Relaxed structures from a DFT study of S on Zn's site at the perfect screw dislocation in ZnS (F-43m)

They can include metastable forms and reference structures, such as a clean host or a free molecule. Learned potentials proposed many of the starting structures, and made any amorphous part.

The defect in the dipole's cell (S289Zn287, charge +2), relaxed in r2SCAN:
576
Lattice="20.1315 -18.6379 1.9058 19.5898 18.6379 -1.9058 0 0 15.2456" pbc="T T T"
Zn 13.949 9.632 -0.693
Zn 27.176 9.761 -0.743
S 13.945 11.969 -0.658
Zn 24.956 6.658 -0.637
S 18.362 8.902 -0.553
S 24.975 8.981 -0.598
S 22.773 5.852 -0.531
Zn 18.355 6.569 -0.531
Zn 20.555 9.702 -0.518
Zn 16.145 12.741 -0.474
S 20.551 12.032 -0.417
Zn 22.744 12.837 -0.443
S 16.108 15.076 -0.245
S 22.7 15.164 -0.223
Zn 18.296 15.891 -0.17
S 1.879 -0.386 0.149
Zn 37.202 0.342 0.205
Zn 4.062 0.426 0.205
S 34.995 -0.479 0.259
Zn 11.923 -2.74 0.397
S 8.471 -0.348 0.402
S 4.026 2.749 0.437
S 29.633 -3.407 0.592
Zn 6.218 3.534 0.614
Zn 32.898 3.481 0.583
S 6.22 5.864 0.665
Zn 29.642 -5.812 0.76
S 32.681 5.767 0.782
Zn 8.43 6.601 0.886
Zn 10.635 9.699 0.944
Zn 28.266 6.647 1.04
Zn 9.795 -5.754 1.124
S 30.248 0.568 1.07
S 10.654 2.679 1.065
S 30.409 2.739 1.061
S 12.85 5.777 1.119
S 28.285 8.965 1.136
Zn 31.826 -3.164 1.233
Zn 10.637 0.352 1.157
S 15.059 8.877 1.221
S 7.592 -6.549 1.304
Zn 12.863 3.438 1.27
Zn 26.031 3.577 1.316
S 26.072 5.887 1.263
Zn 15.054 6.542 1.277
Zn 23.86 9.747 1.322
S 9.811 -3.426 1.357
S 17.283 2.676 1.445
S 19.471 5.809 1.382
Zn 21.658 6.614 1.377
S 21.67 8.942 1.38
Zn 17.257 9.659 1.35
S 17.252 11.993 1.43
S 23.863 12.074 1.441
S 28.341 -0.082 1.519
S 23.875 2.754 1.475
Zn 19.468 3.48 1.496
Zn 19.445 12.792 1.499
Zn 5.296 -2.66 1.623
S 15.132 -0.461 1.569
S 21.75 -0.388 1.747
Zn 17.313 0.348 1.659
Zn 23.907 0.44 1.697
S 19.398 15.12 1.714
Zn 21.585 15.932 1.709
S 19.673 -3.514 2.063
Zn 15.258 -2.764 2.074
Zn 21.85 -2.708 2.088
S 5.168 -0.357 2.093
S 38.292 -0.429 2.093
Zn 0.766 0.385 2.074
Zn 33.988 0.413 2.161
Zn 19.755 -15.159 2.307
S 17.516 -6.641 2.345
Zn 19.705 -5.842 2.289
S 13.087 -3.556 2.308
S 26.313 -3.44 2.261
Zn 7.34 0.449 2.309
S 17.55 -15.966 2.354
S 19.735 -12.829 2.421
Zn 21.935 -12.032 2.436
S 21.934 -9.699 2.423
Zn 17.521 -8.968 2.442
S 24.124 -6.574 2.367
Zn 15.328 -12.08 2.52
Zn 24.131 -8.917 2.494
Zn 13.107 -5.866 2.549
Zn 26.313 -5.823 2.485
Zn 28.549 -3.118 2.549
S 33.822 2.691 2.516
S 7.332 2.767 2.531
S 15.316 -9.759 2.573
S 31.404 -0.159 2.585
S 28.56 -9.691 2.683
S 30.757 -6.578 2.728
Zn 31.605 6.611 2.738
S 9.539 5.814 2.82
Zn 10.9 -8.902 2.861
Zn 9.537 3.475 2.926
S 29.375 5.897 2.943
S 11.739 8.913 2.878
S 10.903 -6.577 2.983
Zn 11.746 6.569 2.996
Zn 32.958 -5.844 3.117
Zn 29.253 3.622 3.051
Zn 13.943 9.668 3.095
Zn 27.175 9.766 3.07
S 13.938 12.018 3.112
Zn 6.473 -5.775 3.24
S 11.809 -0.521 3.213
S 13.97 2.647 3.206
S 16.165 5.772 3.196
Zn 24.954 6.661 3.186
S 24.976 8.983 3.214
S 32.889 -3.442 3.258
S 27.112 2.807 3.256
Zn 16.164 3.438 3.329
S 22.773 5.849 3.283
Zn 18.358 6.567 3.28
S 18.367 8.9 3.257
Zn 20.559 9.7 3.293
Zn 16.145 12.774 3.327
Zn 8.597 -2.615 3.413
Zn 13.985 0.307 3.426
S 20.585 2.712 3.415
Zn 22.758 3.526 3.383
S 20.556 12.031 3.392
Zn 22.748 12.835 3.367
S 6.426 -3.443 3.48
Zn 35.131 -2.757 3.548
S 16.089 15.107 3.54
S 18.444 -0.423 3.595
S 25.009 -0.375 3.629
Zn 20.618 0.387 3.629
Zn 27.094 0.541 3.645
S 22.705 15.162 3.583
Zn 18.287 15.897 3.631
Zn 18.55 -2.74 3.945
S 16.374 -3.545 3.998
S 22.974 -3.482 4.027
S 1.877 -0.388 3.954
Zn 37.162 0.347 4.015
Zn 4.06 0.423 4.014
Zn 25.148 -2.69 4.126
S 34.922 -0.451 4.062
S 20.852 -15.927 4.202
S 20.817 -6.607 4.209
Zn 16.409 -5.865 4.247
Zn 11.924 -2.739 4.208
S 8.473 -0.348 4.211
S 4.023 2.746 4.247
Zn 16.475 -15.166 4.283
Zn 23.048 -15.126 4.251
S 23.039 -12.796 4.344
Zn 18.635 -12.059 4.333
S 18.627 -9.731 4.346
Zn 20.824 -8.939 4.323
Zn 23.004 -5.817 4.255
S 16.425 -12.848 4.414
S 25.241 -9.68 4.416
S 14.218 -6.647 4.443
S 27.445 -6.579 4.422
Zn 6.216 3.528 4.425
Zn 25.239 -12.016 4.463
Zn 14.22 -8.967 4.494
S 29.688 -3.524 4.506
Zn 32.725 3.503 4.489
S 6.217 5.858 4.476
Zn 27.445 -8.93 4.566
Zn 29.665 -5.89 4.649
S 32.709 5.816 4.607
S 12.008 -9.709 4.737
Zn 8.427 6.591 4.699
Zn 30.335 0.549 4.831
S 30.481 2.816 4.796
Zn 10.636 9.663 4.773
Zn 9.796 -5.751 4.936
S 10.655 2.679 4.875
S 12.851 5.777 4.928
Zn 28.258 6.68 4.897
Zn 10.639 0.352 4.967
S 15.055 8.886 5.008
S 28.281 8.992 4.96
S 7.592 -6.544 5.115
Zn 12.864 3.437 5.079
S 26.066 5.898 5.087
Zn 15.052 6.548 5.078
Zn 23.862 9.747 5.138
S 9.811 -3.424 5.168
Zn 26.011 3.592 5.195
S 19.472 5.807 5.194
Zn 21.659 6.613 5.193
S 21.671 8.942 5.193
Zn 17.254 9.666 5.152
S 17.251 12.001 5.225
Zn 31.818 -2.715 5.271
S 17.285 2.674 5.256
S 23.862 2.744 5.3
Zn 19.469 3.478 5.31
S 23.863 12.075 5.255
Zn 19.446 12.796 5.304
Zn 5.3 -2.662 5.432
S 15.133 -0.461 5.381
S 28.28 -0.374 5.397
Zn 17.315 0.346 5.472
Zn 23.888 0.423 5.536
S 19.403 15.125 5.51
Zn 21.59 15.935 5.513
S 21.729 -0.394 5.562
S 19.662 -3.516 5.875
Zn 15.259 -2.763 5.885
Zn 21.838 -2.713 5.903
S 5.171 -0.358 5.899
S 38.287 -0.423 5.883
Zn 0.763 0.386 5.875
Zn 19.749 -15.162 6.12
Zn 19.703 -5.842 6.103
S 13.088 -3.554 6.119
S 26.276 -3.465 6.068
Zn 33.843 0.334 6.064
Zn 7.342 0.447 6.119
S 17.542 -15.965 6.166
S 19.732 -12.832 6.231
Zn 21.932 -12.036 6.248
S 21.932 -9.703 6.235
S 17.515 -6.636 6.157
S 24.125 -6.581 6.178
Zn 28.442 -2.687 6.238
Zn 15.337 -12.063 6.345
Zn 17.526 -8.962 6.256
Zn 24.129 -8.919 6.307
Zn 26.321 -5.817 6.302
S 31.676 -0.525 6.275
S 33.825 2.661 6.323
S 7.331 2.764 6.341
S 15.325 -9.742 6.387
Zn 13.109 -5.863 6.362
S 28.556 -9.706 6.496
S 30.779 -6.633 6.572
S 9.537 5.805 6.633
Zn 31.602 6.616 6.552
Zn 10.903 -8.896 6.68
Zn 9.536 3.469 6.738
Zn 29.34 3.581 6.749
S 11.745 8.888 6.7
S 10.905 -6.571 6.796
S 29.382 5.885 6.764
Zn 11.746 6.551 6.813
Zn 32.981 -5.892 6.937
Zn 13.954 9.628 6.909
Zn 27.174 9.772 6.899
S 13.966 11.959 6.926
S 11.81 -0.52 7.025
S 13.969 2.647 7.017
S 27.169 2.778 7.046
S 16.163 5.772 6.999
Zn 24.953 6.665 7.011
S 24.974 8.987 7.032
Zn 6.474 -5.775 7.054
S 32.965 -3.564 7.123
Zn 16.164 3.438 7.138
S 22.771 5.849 7.099
Zn 18.355 6.57 7.089
S 18.362 8.904 7.062
Zn 20.555 9.704 7.102
Zn 16.155 12.755 7.139
Zn 8.597 -2.616 7.226
Zn 13.986 0.306 7.238
S 20.582 2.711 7.233
Zn 22.756 3.523 7.207
S 20.552 12.035 7.201
Zn 22.745 12.839 7.179
S 6.426 -3.442 7.293
Zn 27.148 0.463 7.303
Zn 35.144 -2.766 7.389
S 18.441 -0.423 7.411
S 16.134 15.082 7.352
S 22.701 15.167 7.395
Zn 18.313 15.896 7.441
S 25.004 -0.369 7.454
Zn 20.617 0.386 7.451
S 16.372 -3.544 7.811
S 22.959 -3.486 7.838
Zn 18.547 -2.74 7.759
S 1.885 -0.385 7.753
Zn 4.067 0.425 7.82
Zn 37.197 0.353 7.829
Zn 25.131 -2.68 7.922
S 35.007 -0.462 7.882
S 20.853 -15.927 8.011
S 20.815 -6.609 8.02
Zn 11.926 -2.739 8.021
S 8.471 -0.349 8.023
Zn 16.446 -15.183 8.1
Zn 23.048 -15.126 8.062
Zn 18.633 -12.063 8.147
Zn 20.824 -8.941 8.134
Zn 16.409 -5.864 8.06
Zn 23.003 -5.819 8.062
S 4.026 2.748 8.056
S 16.43 -12.856 8.227
S 23.04 -12.796 8.155
S 18.628 -9.734 8.158
S 25.244 -9.679 8.227
S 27.451 -6.576 8.229
S 29.678 -3.46 8.187
Zn 6.218 3.53 8.235
Zn 25.24 -12.014 8.273
Zn 14.221 -8.964 8.309
S 14.218 -6.645 8.256
Zn 32.728 3.464 8.274
S 6.218 5.859 8.287
Zn 27.449 -8.922 8.376
Zn 29.654 -5.809 8.417
Zn 30.456 0.393 8.44
S 32.709 5.791 8.412
S 30.509 2.704 8.529
Zn 8.428 6.592 8.509
S 12.008 -9.701 8.554
Zn 10.631 9.68 8.571
S 10.653 2.675 8.688
S 12.851 5.768 8.745
Zn 28.272 6.655 8.706
Zn 9.797 -5.75 8.75
Zn 10.637 0.349 8.78
S 15.064 8.86 8.825
S 28.284 8.976 8.777
S 7.591 -6.539 8.933
Zn 12.863 3.43 8.893
S 26.075 5.881 8.894
Zn 15.056 6.528 8.892
S 9.812 -3.423 8.981
Zn 31.819 -2.742 9.035
Zn 26.054 3.561 8.962
S 19.467 5.81 9.005
Zn 21.655 6.616 9.004
S 21.666 8.945 9.005
Zn 17.256 9.659 8.967
Zn 23.856 9.753 8.951
S 17.256 11.992 9.044
S 17.281 2.677 9.069
S 23.883 2.749 9.111
Zn 19.466 3.48 9.124
S 23.859 12.08 9.068
Zn 19.446 12.796 9.119
Zn 5.298 -2.661 9.245
S 15.133 -0.46 9.195
S 28.325 -0.371 9.155
Zn 17.316 0.348 9.288
Zn 23.904 0.427 9.348
S 19.406 15.125 9.333
Zn 21.59 15.937 9.33
S 21.738 -0.39 9.381
S 19.66 -3.516 9.688
Zn 15.26 -2.763 9.7
Zn 21.835 -2.71 9.713
S 5.168 -0.357 9.712
S 38.338 -0.423 9.685
Zn 0.797 0.393 9.684
Zn 33.878 0.305 9.841
Zn 19.753 -15.156 9.932
Zn 19.703 -5.842 9.913
S 13.088 -3.554 9.933
S 26.286 -3.462 9.858
Zn 28.464 -2.666 9.949
Zn 7.34 0.447 9.931
S 17.555 -15.959 9.976
S 19.738 -12.828 10.044
S 21.935 -9.7 10.046
S 17.515 -6.639 9.969
S 24.127 -6.579 9.986
Zn 21.936 -12.032 10.059
Zn 17.524 -8.965 10.066
Zn 24.131 -8.916 10.116
Zn 26.323 -5.806 10.099
S 31.714 -0.547 10.052
S 33.835 2.644 10.127
Zn 15.329 -12.075 10.152
S 15.324 -9.751 10.198
Zn 13.109 -5.864 10.175
S 7.331 2.765 10.153
S 28.557 -9.706 10.305
Zn 31.606 6.597 10.345
S 30.77 -6.617 10.352
S 9.535 5.807 10.445
Zn 10.901 -8.899 10.494
Zn 9.535 3.47 10.549
Zn 29.394 3.497 10.486
S 11.738 8.896 10.507
S 10.904 -6.573 10.611
S 29.402 5.823 10.561
Zn 11.742 6.556 10.623
Zn 32.986 -5.934 10.724
Zn 13.957 9.603 10.719
Zn 27.178 9.76 10.709
S 13.974 11.929 10.725
S 11.807 -0.521 10.837
S 13.968 2.645 10.832
S 27.196 2.771 10.84
S 16.161 5.772 10.821
Zn 24.956 6.664 10.802
S 24.973 8.986 10.839
Zn 6.471 -5.774 10.871
S 33.011 -3.618 10.872
S 22.773 5.851 10.908
Zn 18.353 6.569 10.902
S 18.36 8.902 10.88
Zn 20.552 9.704 10.915
Zn 8.595 -2.615 11.039
Zn 27.205 0.454 11.045
S 20.587 2.714 11.043
Zn 16.161 3.438 10.953
Zn 22.763 3.525 11.005
S 20.549 12.035 11.018
Zn 16.153 12.751 10.953
Zn 22.742 12.839 10.993
S 6.423 -3.441 11.107
Zn 13.983 0.305 11.05
Zn 35.17 -2.783 11.179
S 18.448 -0.421 11.227
S 16.124 15.081 11.178
S 22.699 15.166 11.212
S 25.045 -0.362 11.263
Zn 20.626 0.388 11.265
Zn 18.304 15.895 11.258
S 16.375 -3.545 11.625
S 22.966 -3.482 11.646
Zn 18.552 -2.738 11.575
S 35.083 -0.477 11.645
S 1.886 -0.383 11.578
Zn 4.067 0.427 11.637
Zn 37.25 0.355 11.618
Zn 25.139 -2.676 11.702
S 20.865 -15.921 11.821
S 20.818 -6.607 11.831
Zn 11.923 -2.74 11.832
S 8.47 -0.348 11.836
Zn 16.448 -15.189 11.905
Zn 23.057 -15.12 11.872
Zn 20.825 -8.938 11.944
Zn 16.409 -5.865 11.871
Zn 23.006 -5.816 11.867
S 4.027 2.75 11.87
S 16.433 -12.86 12.036
S 23.044 -12.791 11.968
Zn 18.634 -12.062 11.956
S 18.63 -9.733 11.969
S 25.243 -9.676 12.038
S 27.45 -6.576 12.033
S 29.688 -3.466 11.954
Zn 6.219 3.532 12.048
Zn 25.242 -12.011 12.085
Zn 14.22 -8.971 12.117
S 14.219 -6.65 12.068
Zn 32.743 3.458 12.06
S 6.218 5.862 12.099
Zn 27.448 -8.921 12.182
Zn 29.651 -5.804 12.2
Zn 30.601 0.322 12.194
S 32.715 5.781 12.218
S 30.536 2.656 12.336
Zn 8.427 6.595 12.321
S 12.01 -9.716 12.364
Zn 10.624 9.683 12.379
S 10.652 2.678 12.5
Zn 28.292 6.623 12.489
Zn 9.795 -5.753 12.562
Zn 10.636 0.351 12.591
S 12.849 5.774 12.556
S 28.292 8.949 12.583
S 7.591 -6.548 12.746
Zn 31.89 -2.786 12.718
Zn 12.862 3.436 12.705
Zn 26.047 3.584 12.713
S 26.08 5.894 12.692
Zn 15.053 6.538 12.711
S 15.055 8.873 12.656
S 9.81 -3.425 12.793
S 19.468 5.811 12.817
Zn 21.655 6.617 12.811
S 21.666 8.945 12.815
Zn 17.252 9.657 12.783
Zn 23.857 9.748 12.759
S 28.387 -0.325 12.948
S 17.282 2.677 12.881
S 23.89 2.75 12.914
Zn 19.466 3.481 12.931
S 17.248 11.991 12.864
S 23.86 12.076 12.878
Zn 19.44 12.794 12.935
S 15.132 -0.462 13.006
Zn 5.296 -2.659 13.059
Zn 17.313 0.348 13.096
Zn 23.931 0.428 13.145
Zn 21.584 15.935 13.145
S 21.764 -0.385 13.196
S 19.397 15.123 13.151
S 19.676 -3.511 13.502
Zn 15.258 -2.764 13.51
Zn 21.854 -2.707 13.527
S 5.168 -0.356 13.528
S 38.316 -0.423 13.521
Zn 0.783 0.39 13.507
Zn 28.426 -2.595 13.62
Zn 33.922 0.23 13.562
Zn 19.764 -15.151 13.74
Zn 19.707 -5.839 13.724
S 13.087 -3.557 13.744
S 26.293 -3.459 13.656
S 31.862 -0.723 13.713
Zn 7.34 0.449 13.745
S 17.569 -15.959 13.781
S 17.519 -6.637 13.781
S 24.13 -6.572 13.796
S 19.74 -12.823 13.856
Zn 21.938 -12.028 13.871
S 21.936 -9.696 13.858
Zn 17.525 -8.964 13.876
Zn 24.132 -8.912 13.926
Zn 26.328 -5.809 13.899
S 33.846 2.598 13.91
Zn 15.335 -12.077 13.956
S 15.326 -9.753 14.008
Zn 13.107 -5.868 13.984
S 7.331 2.767 13.966
S 28.552 -9.701 14.117
Zn 31.611 6.6 14.132
S 30.759 -6.606 14.159
Zn 29.366 3.489 14.199
Zn 10.902 -8.906 14.297
S 9.537 5.812 14.256
S 11.737 8.907 14.316
S 10.904 -6.58 14.42
Zn 9.536 3.474 14.361
S 29.415 5.799 14.379
Zn 11.743 6.565 14.434
Zn 33.002 -6.007 14.525
S 33.028 -3.697 14.642
S 11.807 -0.521 14.648
S 13.968 2.647 14.642
S 27.177 2.845 14.63
S 16.162 5.774 14.634
Zn 6.47 -5.773 14.678
Zn 27.183 0.563 14.703
Zn 8.595 -2.615 14.85
S 20.586 2.715 14.849
Zn 16.162 3.439 14.764
Zn 22.76 3.529 14.804
S 6.424 -3.442 14.918
Zn 13.983 0.307 14.861
Zn 35.15 -2.809 15.011
S 18.447 -0.422 15.032
S 25.098 -0.346 15.087
Zn 20.621 0.39 15.065
S 16.376 -3.546 15.434
Zn 18.552 -2.739 15.382
S 23 -3.469 15.466
Zn 25.178 -2.668 15.507
S 20.861 -15.922 15.636
S 20.824 -6.602 15.643
Zn 16.461 -15.197 15.703
Zn 23.055 -15.121 15.685
Zn 16.409 -5.866 15.681
Zn 23.013 -5.808 15.679
S 16.426 -12.868 15.848
S 23.044 -12.79 15.779
Zn 18.631 -12.064 15.768
S 18.629 -9.734 15.781
Zn 20.825 -8.936 15.756
S 27.442 -6.562 15.85
Zn 25.243 -12.009 15.897
S 25.245 -9.672 15.85
Zn 14.219 -8.971 15.923
S 14.218 -6.651 15.878
Zn 27.449 -8.918 15.997
S 12.008 -9.72 16.173
